Calculated properties

| formula | theory | CBM of GaAs relative to GaAs$_{0.875}$Sb$_{0.125}$ [eV] | VBM of GaAs$_{0.875}$Sb$_{0.125}$ relative to GaAs [eV] | calculated band gap of GaAs$_{0.875}$Sb$_{0.125}$ [eV] | calculated band gap of GaAs [eV] |
|---|---|---|---|---|---|
| GaAsSb (Sb content 12.5%)/GaAs heterojunction, coherently strained to (110)-oriented GaAs$_{0.875}$Sb$_{0.125}$ | HSE06 with spin–orbit coupling | -0.002 | 0.135 | 0.992 | 1.126 |